Calculated properties

| crystal | symmetry | case | method | remark | E_form [eV] |
|---|---|---|---|---|---|
| monoclinic ordered Hf₀.₇₅Zr₀.₂₅S₁.₇₅Se₀.₂₅ | Pm | v_S⁰ (site 4 of 7), 24-atom cell, from the pure elements | rVV10 | doubtful | 4.3 |
| Ti4BN2 | Cmcm | neutral N vacancy, 42-atom cell, from the pure elements | PET-MAD-S 1.6 (machine-learned potential) | - | 4.6 |
| cubic Laves phase Pt₂Pu | - | Pt_Pu⁰, 24-atom cell, Pt-rich | DFT (PBEsol) | - | -0.6 |
| monoclinic PtNbGe | P2₁/m | v_Pt⁰ (next to 4 Ge), 36-atom cell, from the pure elements | MS0 | doubtful: it includes the strain energy of another functional's geometry | 1.9 |
| tetragonal ordered In₀.₇₅Ga₀.₂₅N | P-4m2 | v_In⁰ (site 1 of 2), 32-atom cell, from the pure elements | PET-OMat-S (machine-learned potential) | - | 5.7 |
| trigonal titanium sesquisulfide (Ti₂S₃) | P-31c | v_Ti⁰ (site 1 of 3), 40-atom cell, Ti-rich | r2SCAN+D3(BJ) | - | 3.8 |
| tetragonal Sn₂AlY | P4/mmm | v_Sn⁰, 32-atom cell, from the pure elements | DFT (PBEsol) | - | 1.0 |
| tetragonal AgRbI₂ | I-4m2 | Agᵢ⁰, 36-atom cell, from the pure elements | DFT (PBEsol) | - | 1.9 |
| hexagonal CuPtNb | P-6m2 | v_Pt⁰, 36-atom cell, from the pure elements | HSE06 hybrid DFT | doubtful: it includes the strain energy of another functional's geometry | 2.0 |
| tetragonal SnAlGa₅ | P4/mmm | Ga_Sn⁰, 28-atom cell, from the pure elements | HSE06 hybrid DFT | doubtful: it includes the strain energy of another functional's geometry | -0.1 |
| tetragonal AuBa₂ | I4/mcm | v_Ba⁰, 24-atom cell, Ba-rich | DFT (PBEsol) | - | 1.1 |
| hexagonal Rh₆HfSiP₃ | P-6 | v_Rh⁰ (11-fold site), 33-atom cell, from the pure elements | DFT (PBEsol) | - | 1.7 |
| HfGeSi2O8 | Immm | neutral Si-on-Hf antisite, 48-atom cell, from the pure elements | vdW-DF3-opt2 | doubtful: it includes the strain energy of another functional's geometry | 1.6 |
| rhombohedral AlCuF₆ | R-3 | v_Cu⁰, 32-atom cell, from the pure elements | r2SCAN meta-GGA | - | 10.3 |
| In5Al2PAs6 | I-4m2 | neutral In-on-As antisite (site 1 of 3), 28-atom cell, from the pure elements | PET-OMat-S (machine-learned potential) | - | 2.4 |
| monoclinic ordered Hf₀.₅Zr₀.₅Se₁.₅Te₀.₅ | C2/m | Hf_Zr⁰ (next to 6 Se), 36-atom cell, from the pure elements | DFT (PBEsol) | doubtful: it includes the strain energy of another functional's geometry | 0.0 |
| ZrTi2O6 | C2 | neutral O vacancy (site 2 of 3), 36-atom cell, from the pure elements | HSE06 hybrid DFT | doubtful: it includes the strain energy of another functional's geometry | 6.0 |
| rhombohedral SnSrK₂Br₆ | R3 | v_Br⁰ (site 1 of 2), 30-atom cell, from the pure elements | DFT (PBEsol) | - | 3.3 |
| Ga3Al3As2Sb4 | Pm | neutral Ga-on-Sb antisite (site 3 of 4), 24-atom cell, from the pure elements | r2SCAN meta-GGA | - | 1.9 |
| tetragonal Zn₂AuRu | P4/mmm | Zn_Au⁰, 32-atom cell, from the pure elements | PET-MAD-S 1.6 (machine-learned potential) | - | 0.0 |
| triclinic Zr₃Hf₄C₂N₅ | P1 | v_Hf⁰ (site 1 of 4), 42-atom cell, from the pure elements | r2SCAN meta-GGA | - | 2.1 |
| Mn3AuN | Pm-3m | neutral N vacancy, 35-atom cell, from the pure elements | r2SCAN+rVV10 | not the ground state; doubtful: it includes the strain energy of another functional's geometry | 2.7 |
| hexagonal AlMg₃B₈ | P6/mmm | Al_Mg⁰ (site 1 of 2), 48-atom cell, from the pure elements | optB88-vdW | doubtful: it includes the strain energy of another functional's geometry | 0.0 |
| tetragonal Ir₆FeW | P4/mmm | Ir_Fe⁰, 32-atom cell, from the pure elements | HSE06 hybrid DFT | doubtful: it includes the strain energy of another functional's geometry | 1.4 |
| triclinic VSc₂MgO₆ | P1 | Arᵢ⁰, 30-atom cell, from the pure elements | DFT (PBEsol) | - | 6.2 |
| rhombohedral barium nitride hydride (Ba₂NH) | R3m | v_H⁰, 28-atom cell, from the pure elements | DFT (PBEsol) | - | 1.0 |
| PtPd12Sn3 | P4/mmm | neutral Pd vacancy (site 1 of 5), 32-atom cell, from the pure elements | r2SCAN meta-GGA | - | 1.3 |
| Zr2Ti2NbN5 | R3m | neutral Nb-on-Zr antisite (site 1 of 2), 40-atom cell, from the pure elements | HSE06 hybrid DFT | doubtful: it includes the strain energy of another functional's geometry | 1.2 |
| trigonal Ga₂In₃ScN₆ | P3m1 | v_N⁰ (site 3 of 6), 36-atom cell, from the pure elements | HSE06 hybrid DFT | doubtful: it includes the strain energy of another functional's geometry | 2.0 |
| triclinic VNCl₄ | P-1 | Cl_N⁰, 36-atom cell, from the pure elements | HSE06+D3(BJ) | doubtful: it includes the strain energy of another functional's geometry | -1.7 |
| Co₂CrGe Heusler alloy | - | v_Ge⁰, 32-atom cell, from the pure elements | SCAN+rVV10 | doubtful: it includes the strain energy of another functional's geometry | 4.7 |
| tetragonal InIrY₂ | P4/mmm | Y_Ir⁰, 32-atom cell, from the pure elements | r2SCAN-L | doubtful: it includes the strain energy of another functional's geometry | 2.9 |